rVV10 gives C4H7N3S2 in No. 14 (remark: doubtful: the cells may differ in a second way, such as a distortion that only some of them made, so their differences needn't come from the stated change) an average volume per atom of 10.7 Å3/atom.